Formula & Space group & Theory & Remark & Mixing energy relative to Ti3Fe2Pd and Nb3Fe2Pd in the P4/mmm structure [meV atom⁻¹] \\
\hline
TiNb2Fe2Pd & I4mm & HSEsol & doubtful: the cells may be in different spin or electronic states, so their differences needn't come from the stated change & 111.6 \\